First-principles data

amorphous oxide of In and Zn in the atomic ratio 2:1, O atom (bonded to 3 In; 2.01 Å from the defect) at interstitial H (charge -1; as a hydroxyl; nearest metals Zn at 2.5 Å, Zn at 2.7 Å, In at 2.7 Å, In at 3.0 Å and In at 3.0 Å) by r²SCAN (remark: not checked against measurements; a learned potential made the glass; the structure isn't a minimum in HSE06; it may ionize in a larger cell; metals trap two of the electrons, and in HSE06 such forms are almost never as stable as charge +1; includes a lasting rearrangement of the glass; without the cell's charged background, about 0.2 eV higher per unit of positive charge; with the core hole its sign may differ) => initial-state O 1s binding-energy shift (relative to its element's mean in the defect-free film) -0.22 eV, initial-state O 1s binding-energy shift (relative to the same atom without the defect) 0.30 eV
HfZrO4 (Pc), point defect N_O, O position, neighbour shell 2 Hf + 1 Zr averaging 2.11 Å, spin moment 0 μB at q = +1, 1 μB at q = 0 by HISS (remark: one charge is never the lowest (negative U); this method missed its lab check) => transition level above valence band (+1/0) 2.32 eV, transition level below conduction band (+1/0) 4.17 eV